DFT results

[r2SCAN+rVV10] γ′-AlCu3: formation energy = -0.20 eV per atom; vs experimental value: AlCu3 (phase not stated): formation enthalpy = -16.8 kcal/mol (298 K)
[MACE-MPA-0 (machine-learned potential)] trigonal Y3AsTe2 (P-3m1): formation energy = -1.46 eV per atom
[PBEsol] tetragonal Ga2YSb (P4/mmm): formation energy = -0.55 eV per atom
[LDA] tetragonal Ga2ZnSe4 (P-42m) (remark: doubtful: it includes the strain energy of another functional's geometry): formation energy = -0.59 eV per atom
[SevenNet-0 (machine-learned potential)] monoclinic Zr8TeSe2S (P2/m), superlattice with 2/2 periodicity: formation energy = -0.82 eV per atom
[PET-OMAD-S (machine-learned potential)] trigonal CuYMgAsP (P3m1), superlattice with 2/2 periodicity: formation energy = -0.89 eV per atom
[HSE06] ThSnS3 (P21/m): formation energy = -1.44 eV per atom
[PBEsol] BaSrCd2Bi2H2 (P21/m), 2 + 2 superlattice: formation energy = -0.51 eV per atom
[TM] Rh3Ni (Pm-3m) (remark: doubtful: it includes the strain energy of another functional's geometry): formation energy = 0.05 eV per atom
[PBEsol] PtGe2 (Pnnm): formation energy = -0.38 eV per atom
[PET-OMAD-S (machine-learned potential)] hexagonal In3OsHf2 (P63/mmc): formation energy = -0.01 eV per atom
[MACE-MPA-0 (machine-learned potential)] orthorhombic PbAg2Se3 (Cmc21): formation energy = -0.15 eV per atom
[HSE06] tetragonal Pd3Co (I4/mmm): formation energy = -0.29 eV per atom
[PBEsol] monoclinic AuAgTi2 (P2/m), superlattice with 2/2 periodicity: formation energy = -0.20 eV per atom
[LAK] rhombohedral BiSrHg4As (R3m), superlattice with 1/1 periodicity (remark: doubtful: it includes the strain energy of another functional's geometry): formation energy = 0.03 eV per atom
[mBEEF] tetragonal CoGe2 (I4/mcm) (remark: doubtful: it includes the strain energy of another functional's geometry): formation energy = -0.11 eV per atom
[PBEsol] orthorhombic GaAlFe6 (Pmmm), superlattice with 3/3 periodicity: formation energy = -0.16 eV per atom
[BLYP] TaP (I41md) (remark: doubtful: it includes the strain energy of another functional's geometry): formation energy = -0.76 eV per atom
[PBEsol] tetragonal Ga2CuAuLa (P4/nmm): formation energy = -0.58 eV per atom
[PET-OMat-S (machine-learned potential)] ScTiGe (P4/nmm): formation energy = -0.72 eV per atom
[mBEEF] ZnSnAsP (I212121), 1 + 1 superlattice (remark: doubtful: it includes the strain energy of another functional's geometry): formation energy = -0.21 eV per atom
[r2SCAN] B2 AlPd: formation energy = -0.90 eV per atom; vs experimental value: AlPd (phase not stated): formation enthalpy = -39 kcal/mol, or -0.846 eV/atom (298 K)
[PET-OMAD-S (machine-learned potential)] tetragonal PbSnIr (P4/nmm), superlattice with 1/1 periodicity: formation energy = -0.07 eV per atom
[PBEsol] monoclinic Cd2MgCaSr2Sb2As2 (Cm): formation energy = -0.78 eV per atom